DFT results

* SrPtBi2 [No. 65]: HISS D(E) averaged from about 0.2 eV below to about 0.2 eV above EF 0.138 states/eV per atom, VRH shear modulus G 20.03 GPa, modulus of elasticity (Hill average) 53.50 GPa, Poisson's ratio from the Hill-averaged bulk and shear moduli 0.336, polycrystalline longitudinal sound velocity 2.863 km s⁻¹, polycrystalline transverse sound velocity 1.423 km s⁻¹
* TiAuZn2 [No. 216]: SCAN+rVV10 D(E) averaged from about 0.2 eV below to about 0.2 eV above EF 0.430 states/eV per atom, mean carrier speed at the Fermi energy 4.515 10⁵ m/s
* RuIr5 [No. 65], +3% biaxial strain in the (001) plane: GGA-PBEsol D(E) averaged from about 0.2 eV below to about 0.2 eV above EF 0.928 states/eV per atom, elastic strain energy 48.96 meV atom⁻¹, average in-plane stress (σxx + σyy)/2 (tensile > 0) 17.82 GPa
* MoPt2Cu [No. 123]: OFR2 D(E) averaged from about 0.2 eV below to about 0.2 eV above EF 0.527 states/eV per atom, mean carrier speed at the Fermi energy 5.406 10⁵ m/s
* Pt3GeSi2 [No. 8]: GGA-PBEsol (remark: doubtful: it relaxed to a cell whose proportions differ from the given one's by over 8%) D(E) averaged from about 0.2 eV below to about 0.2 eV above EF 0.377 states/eV per atom, VRH shear modulus G 24.32 GPa, modulus of elasticity (Hill average) 68.94 GPa, polarization-averaged intraband plasma energy 6.032 eV, free-carrier plasma energy in the ab plane 6.529 eV, Drude plasma energy ħω_p along the c axis 4.888 eV
* Ta2BeCo3 [R-3m]: DFT-LDA D(E) averaged from about 0.2 eV below to about 0.2 eV above EF 0.960 states/eV per atom
* La6MnZnN2 [No. 139], +1.2% biaxial strain in the (110) plane: HSE D(E) averaged from about 0.2 eV below to about 0.2 eV above EF 0.563 states/eV per atom, near-EF spin polarization -33.21 %, maximum site-projected spin moment 4.861 Bohr magnetons
* V2Ta [No. 164], on the lattice of V2W: HISS+SOC D(E) averaged from about 0.2 eV below to about 0.2 eV above EF 1.110 states/eV per atom, mean carrier speed at the Fermi energy 3.115 10⁵ m/s
* InPt2Te3 [No. 164]: WC D(E) averaged from about 0.2 eV below to about 0.2 eV above EF 0.417 states/eV per atom
* ScPd5As [P4/mmm]: AM05 D(E) averaged from about 0.2 eV below to about 0.2 eV above EF 0.223 states/eV per atom
* RbMoSeO6 [P312], on the lattice of RbMoTeO6: r²SCAN (remark: doubtful: a missing or small moment may come from starting with too little spin, or none) D(E) averaged from about 0.2 eV below to about 0.2 eV above EF 0.172 states/eV per atom
* Mo2GeN [No. 194]: DFT-LDA D(E) averaged from about 0.2 eV below to about 0.2 eV above EF 1.067 states/eV per atom
* Sn4BN3 [No. 221]: r2SCAN+SOC D(E) averaged from about 0.2 eV below to about 0.2 eV above EF 0.193 states/eV per atom
* W3VCN [No. 44], +1.5% biaxial strain in the (010) plane: HSE12s D(E) averaged from about 0.2 eV below to about 0.2 eV above EF 0.249 states/eV per atom, elastic strain energy 12.68 meV atom⁻¹, average in-plane stress (σxx + σyy)/2 (tensile > 0) 11.44 GPa
* ZrAuInSn [No. 47]: LDA+SOC D(E) averaged from about 0.2 eV below to about 0.2 eV above EF 0.428 states/eV per atom, mean carrier speed at the Fermi energy 5.730 10⁵ m/s
* ScZrCu6 [P4/mmm]: HSE D(E) averaged from about 0.2 eV below to about 0.2 eV above EF 0.639 states/eV per atom
* ZrPt2Ag [No. 139]: HSEsol D(E) averaged from about 0.2 eV below to about 0.2 eV above EF 0.294 states/eV per atom, mean carrier speed at the Fermi energy 6.937 10⁵ m/s
* Al2Cu [Pmmm]: HSE (remark: doubtful: it relaxed to a cell whose proportions differ from the given one's by over 8%) D(E) averaged from about 0.2 eV below to about 0.2 eV above EF 0.274 states/eV per atom
* AuPt3 [I4/mmm]: PBEsol+SOC D(E) averaged from about 0.2 eV below to about 0.2 eV above EF 1.165 states/eV per atom, mean carrier speed at the Fermi energy 2.855 10⁵ m/s
* CSi3 [No. 187]: r2SCAN+rVV10 D(E) averaged from about 0.2 eV below to about 0.2 eV above EF 0.138 states/eV per atom
* CrLi8 [No. 139]: HSEsol D(E) averaged from about 0.2 eV below to about 0.2 eV above EF 0.303 states/eV per atom, near-EF spin polarization -11.29 %, maximum site-projected spin moment 4.523 Bohr magnetons
* ZrGa2 [No. 191]: r²SCAN D(E) averaged from about 0.2 eV below to about 0.2 eV above EF 0.167 states/eV per atom
* HfTiSi [P-62m]: GAM D(E) averaged from about 0.2 eV below to about 0.2 eV above EF 0.409 states/eV per atom
* ZrAg5Ga [No. 123], on the lattice of ZrPd5Ga: r2SCAN+SOC D(E) averaged from about 0.2 eV below to about 0.2 eV above EF 0.840 states/eV per atom
* Y2ZnAl [P4/mmm]: rSCAN D(E) averaged from about 0.2 eV below to about 0.2 eV above EF 0.542 states/eV per atom, mean carrier speed at the Fermi energy 3.858 10⁵ m/s
* HfCo2ZnGe2 [No. 164]: vdW-DF2 D(E) averaged from about 0.2 eV below to about 0.2 eV above EF 0.828 states/eV per atom
* BaYPt2 [No. 123], on the lattice of CaYPt2: optB88-vdW D(E) averaged from about 0.2 eV below to about 0.2 eV above EF 0.388 states/eV per atom, mean carrier speed at the Fermi energy 6.484 10⁵ m/s
* VGe2 [No. 139], +1.8% shear strain between [001] and [110]: r2SCAN+D3(BJ)-ATM D(E) averaged from about 0.2 eV below to about 0.2 eV above EF 0.402 states/eV per atom, mean carrier speed at the Fermi energy 5.213 10⁵ m/s, elastic strain energy 2.311 meV atom⁻¹, tangential stress 2.858 GPa
* Nb5In [P4/mmm], +3.6% biaxial strain in the (001) plane: AM05 D(E) averaged from about 0.2 eV below to about 0.2 eV above EF 0.756 states/eV per atom, elastic strain energy 36.61 meV atom⁻¹, average in-plane stress (σxx + σyy)/2 (tensile > 0) 8.986 GPa
* Ti4PAsBiSb [No. 10], +3% biaxial strain in the (001) plane: LAK D(E) averaged from about 0.2 eV below to about 0.2 eV above EF 0.605 states/eV per atom
* AgAl5 [No. 47]: r2SCAN+SOC (remark: doubtful) D(E) averaged from about 0.2 eV below to about 0.2 eV above EF 0.311 states/eV per atom
* La2Ag2O5 [No. 12], -4.5% biaxial strain in the (100) plane, other dimensions held: r²SCAN D(E) averaged from about 0.2 eV below to about 0.2 eV above EF 0.247 states/eV per atom, elastic strain energy 70.85 meV atom⁻¹, average in-plane stress (σxx + σyy)/2 (tensile > 0) -18.50 GPa